Q: What does SevenNet-l3i5 (machine-learned potential) give for AlBN2 (R3m, No. 160)?
A: The formation energy from the elements is -1.0 eV per atom.

Q: What does LDA give for SbGa2AlN4 (P-42m) (remark: doubtful: it includes the strain energy of another functional's geometry)?
A: The formation energy from the elements is -0.4 eV per atom.